Task: estimate the r2SCAN+rVV10 result for amorphous Bi2O3–Ga2O3–TeO2 (40.4 mol% Bi2O3, 35.1 mol% Ga2O3, 24.6 mol% TeO2) (remark: a learned potential made the glass).
Answer: harmonic c_V at 500 K 0.349 J/(g K) and harmonic c_V at 600 K 0.359 J/(g K)

Task: estimate the r2SCAN+rVV10 result for amorphous TiO2–Al2O3 (75 mol% TiO2, 25 mol% Al2O3) (remark: a learned potential made the glass).
Answer: harmonic c_V at 100 K 0.229 J/(g K), harmonic c_V at 150 K 0.388 J/(g K), harmonic c_V at 200 K 0.522 J/(g K), harmonic c_V at 250 K 0.627 J/(g K), harmonic c_V at room temperature 0.708 J/(g K) and harmonic c_V at 400 K 0.815 J/(g K)

Task: estimate the r2SCAN meta-GGA result for amorphous Co69B31 (at.%) (remark: a learned potential made the glass).
Answer: harmonic c_V at 100 K 0.217 J/(g K), harmonic c_V at 150 K 0.320 J/(g K), harmonic c_V at 200 K 0.388 J/(g K), harmonic c_V at 250 K 0.434 J/(g K), harmonic c_V at room temperature 0.465 J/(g K) and harmonic c_V at 400 K 0.503 J/(g K)

Q: What does r2SCAN+rVV10 give for amorphous In54Sn24Zn14Si8 oxide (remark: a learned potential made the glass)?
A: The harmonic c_V at 100 K is 0.173 J/(g K), the harmonic c_V at 150 K is 0.251 J/(g K), the harmonic c_V at 200 K is 0.312 J/(g K), the harmonic c_V at 250 K is 0.356 J/(g K), the harmonic c_V at room temperature is 0.389 J/(g K) and the harmonic c_V at 400 K is 0.431 J/(g K).

Q: What does r2SCAN+rVV10 give for amorphous SnO2–Al2O3 (83 mol% SnO2, 17 mol% Al2O3) (remark: a learned potential made the glass)?
A: The harmonic c_V at 500 K is 0.511 J/(g K) and the harmonic c_V at 600 K is 0.531 J/(g K).

Task: estimate the r2SCAN+rVV10 result for amorphous Ge50Sb11Se39 (remark: a learned potential made the glass).
Answer: harmonic c_V at 100 K 0.217 J/(g K), harmonic c_V at 150 K 0.259 J/(g K), harmonic c_V at 200 K 0.279 J/(g K), harmonic c_V at 250 K 0.289 J/(g K), harmonic c_V at room temperature 0.295 J/(g K) and harmonic c_V at 400 K 0.301 J/(g K)

Task: estimate the r2SCAN+rVV10 result for amorphous Al2O3–Y2O3–ZrO2 (67.9 mol% Al2O3, 10.7 mol% Y2O3, 21.4 mol% ZrO2) (remark: a learned potential made the glass).
Answer: harmonic c_V at 100 K 0.206 J/(g K), harmonic c_V at 150 K 0.347 J/(g K), harmonic c_V at 200 K 0.468 J/(g K), harmonic c_V at 250 K 0.566 J/(g K), harmonic c_V at room temperature 0.642 J/(g K) and harmonic c_V at 400 K 0.745 J/(g K)

Task: estimate the r2SCAN meta-GGA result for amorphous Fe49Co27B24 (at.%) (remark: a learned potential made the glass).
Answer: harmonic c_V at 100 K 0.227 J/(g K), harmonic c_V at 150 K 0.331 J/(g K), harmonic c_V at 200 K 0.395 J/(g K), harmonic c_V at 250 K 0.437 J/(g K), harmonic c_V at room temperature 0.464 J/(g K) and harmonic c_V at 400 K 0.496 J/(g K)

Task: estimate the r2SCAN+rVV10 result for amorphous Ge31Sb23Te21Se25 (at.%) (remark: a learned potential made the glass).
Answer: harmonic c_V at 100 K 0.196 J/(g K), harmonic c_V at 150 K 0.225 J/(g K), harmonic c_V at 200 K 0.238 J/(g K), harmonic c_V at 250 K 0.244 J/(g K), harmonic c_V at room temperature 0.248 J/(g K) and harmonic c_V at 400 K 0.252 J/(g K)

Q: What does r2SCAN+rVV10 give for amorphous Ge15Te29Se16S40 (at.%) (remark: a learned potential made the glass)?
A: The harmonic c_V at 500 K is 0.330 J/(g K) and the harmonic c_V at 600 K is 0.333 J/(g K).

Q: What does r2SCAN+rVV10 give for amorphous Si64Sr29Al7 oxide (remark: a learned potential made the glass)?
A: The harmonic c_V at 500 K is 0.759 J/(g K) and the harmonic c_V at 600 K is 0.801 J/(g K).

Task: estimate the r2SCAN+rVV10 result for amorphous Si0.9B0.1O0.13N1.21 (remark: a learned potential made the glass).
Answer: harmonic c_V at 500 K 0.976 J/(g K) and harmonic c_V at 600 K 1.05 J/(g K)